Calculated properties

We ran optB86b-vdW on the (010) surface of Sn5S6 (C2/m) (11.2 Å film) (remark: doubtful: it includes the strain energy of another functional's geometry) and found that its surface energy σ is 0.5 J/m^2.

When the (110) face of GaS₈Ti₂V₂ (Imm2) (14.5-Å-thick slab) is calculated with r2SCAN meta-GGA, the surface energy σ is 0.4 J/m^2.

When the (100) face of discandium trisulfide (Fddd) (3.7-Å-thick slab) is calculated with r2SCAN meta-GGA, the surface energy σ is 0.9 J/m^2.

When the (110) face of inverse Heusler CoFe₂Si (7.8-Å-thick slab) is calculated with MACE-MPA-0 (machine-learned potential), the surface energy σ is 2.2 J/m^2.

When the (110) face of Nb₈Ni (I4/mmm) (6.8-Å-thick slab) is calculated with r²SCAN+rVV10, the surface energy σ is 2.7 J/m^2.

When the (100) face of Ni₂Si₂Zr (I4/mmm) (7.5-Å-thick slab) is calculated with r²SCAN+rVV10, the surface energy σ is 2.7 J/m^2.

When the (001) face of AuMgSr (Pnma) (17.8-Å-thick slab) is calculated with r2SCAN meta-GGA, the surface energy σ is 0.7 J/m^2.

We ran HSE06 hybrid DFT on the (110) surface of LiGaSi (F-43m) (16.4 Å film) (remark: doubtful: it includes the strain energy of another functional's geometry) and found that its surface energy σ is 0.9 J/m^2.

We ran CHGNet 0.3.0 (machine-learned potential) on the (100) face of CaMnSb₂ (P4/nmm) (8.6-Å-thick slab) (remark: not the ground state) and found that its surface energy σ is 0.5 J/m^2.

When the (110) surface of FePd4 (I4/m) (4.3 Å film) is calculated with r²SCAN+SOC (remark: doubtful: it includes the strain energy of another functional's geometry), the surface energy σ is 1.9 J/m^2.

We ran SevenNet-0 (machine-learned potential) on the (10-10) surface of Sr2LaAg6 (P6/mmm) (21.3 Å film) and found that its surface energy σ is 0.6 J/m^2.

We ran DFT (PBEsol) on the (001) face of Fe₂Mn₅ (C2/c) (9.4-Å-thick slab) (remark: doubtful) and found that its surface energy σ is 3.7 J/m^2.

We ran MACE-MPA-0 (machine-learned potential) on the (100) face of CaSbSr (I4/mmm) (9.7-Å-thick slab) and found that its surface energy σ is 0.5 J/m^2.

We ran r2SCAN meta-GGA on the (10-10) face of Co₃GeTi₂ (P6₃/mmc) (4.2-Å-thick slab) and found that its surface energy σ is 2.7 J/m^2.

We ran HSE06 hybrid DFT on the (100) surface of Sr3InAlSi2 (Imm2) (8.5 Å film) (remark: doubtful: it includes the strain energy of another functional's geometry) and found that its surface energy σ is 0.9 J/m^2.

When the (010) surface of Sr2CaP4 (Fdd2) (12.8 Å film) is calculated with DFT-LDA (remark: doubtful: it includes the strain energy of another functional's geometry), the surface energy σ is 0.7 J/m^2.

We ran DFT (PBEsol) on the (11-20) face of N₄Nb₂WZr (P3m1) (5.9-Å-thick slab) and found that its surface energy σ is 2.4 J/m^2.

When the (001) surface of Au5Cu6Zn (Immm) (5.9 Å film) is calculated with HSE06 hybrid DFT (remark: doubtful: it includes the strain energy of another functional's geometry), the surface energy σ is 1.1 J/m^2.

When the (110) face of Co₄Sc₅Sn (P4/mmm) (6.5-Å-thick slab) is calculated with r2SCAN meta-GGA (remark: doubtful), the surface energy σ is 1.6 J/m^2.

We ran r²SCAN+SOC on the (100) surface of Ba2MgP2 (Cmc21) (6.6 Å film) (remark: doubtful: it includes the strain energy of another functional's geometry) and found that its surface energy σ is 0.9 J/m^2.

When the (110) face of Ge₄LaNi₂Y (Amm2) (7.4-Å-thick slab) is calculated with HSE06 hybrid DFT (remark: doubtful: it includes the strain energy of another functional's geometry), the surface energy σ is 1.3 J/m^2.

We ran DFT (PBEsol) on the (11-20) face of KO₂Sc (P6₃/mmc) (8.0-Å-thick slab) and found that its surface energy σ is 1.0 J/m^2.

We ran MACE-MPA-0 (machine-learned potential) on the (11-20) face of Pt₃Rh (R-3m) (4.1-Å-thick slab) and found that its surface energy σ is 2.1 J/m^2.

We ran SevenNet-l3i5+D3(BJ) (machine-learned potential) on the (100) face of Cs₂F₅MoO (I4mm) (6.4-Å-thick slab) and found that its surface energy σ is 0.2 J/m^2.